1. Li3SbNi2O6 in C2/m, (0 1 0) face, 8.9 Å film: HISS electron affinity χ 1.97 eV
2. WCr2MnO8 in Cmmm, (0 1 0) face, 9.6 Å film: HSE06 hybrid DFT (remark: not the ground state; doubtful) electron affinity χ 6.31 eV
3. GaAlAsSb in Pmc21, (010) surface, 14.4 Å film: DFT (PBEsol) electron affinity χ 4.34 eV
4. PdLi2Br6 in P-31m, two-dimensional structure, 2 layers: TASK electron affinity χ 5.85 eV
5. Sn3Ti2S4Se6 in Cm, two-dimensional structure, 1 layer: HSE06+D3(BJ) (remark: doubtful) electron affinity χ 5.25 eV
6. In2AgSbTe2 in Cmc21, (1 1 0) face, 13.7 Å film: HISS electron affinity χ 3.85 eV
7. NiPt3O8, neutral O monovacancy (next to 1 Ni and 2 Pt) in a sheet, 36-atom cell: DFT (PBEsol) electron affinity χ 6.52 eV
8. ZnVO3 in P-1, (001) surface, 15.0 Å film: MS1 electron affinity χ 4.12 eV
9. Cu2Cs2SSe in Amm2, (0 1 0) face, 5.4 Å film: HSE12s electron affinity χ 0.78 eV
10. LaSeCl in Pnma, (100) surface, 18.8 Å film: DFT (PBEsol) electron affinity χ 4.60 eV
11. Na4GaI5 in C2/m, (110) surface, 8.6 Å film: DFT (PBEsol) electron affinity χ 2.34 eV
12. ZnTe in P42/mnm, (1 0 0) face, 18.5 Å film: vdW-DF2 electron affinity χ 4.27 eV [measured: ZnTe (zincblende, F-43m): electron affinity 3.53 eV]
13. Pb2SSe in I41/amd, (1 1 0) face, 8.5 Å film: TASK electron affinity χ 2.45 eV
14. CuRbC2 in P4/mmm, (1 1 0) face, 12.6 Å film: DFT (PBEsol) electron affinity χ 2.82 eV
15. CoCu2Br4 in I-42m, (1 0 1) face, 14.8 Å film: DFT (PBEsol) electron affinity χ 4.95 eV
16. Ag2HgI4 in I-42m, (101) surface, 11.3 Å film: HSE12s electron affinity χ 3.96 eV
17. BeK2Rb2As2, (11-20)-oriented film, about 8 Å thick (on the ordered crystal's own axes), with Mg for the outermost Be: HSE06 hybrid DFT electron affinity χ 2.39 eV
18. Ca2N2S in C2/c, (0 1 0) face, 3.9 Å film: DFT-LDA electron affinity χ 2.98 eV
19. Ga3AlPSb3 in P3m1, (11-20) surface, 10.5 Å film: HSE06 hybrid DFT electron affinity χ 3.76 eV
20. ScSiSe3, two-dimensional structure: r2SCAN+D3(BJ) electron affinity χ 4.86 eV
21. RbKS in Pnma, (001) surface, 9.4 Å film: N12-SX electron affinity χ 0.90 eV
22. CuAcTeO6 in P312, (11-20) face, 10.4 Å film: HISS electron affinity χ 5.68 eV
23. Pt3MnO8, neutral O monovacancy (next to 1 Mn and 2 Pt) in a sheet, 36-atom cell: DFT (PBEsol) (remark: not the ground state) electron affinity χ 6.12 eV
24. Pb3S2Se in P21/m, (010) surface, 8.4 Å film: TASK electron affinity χ 2.30 eV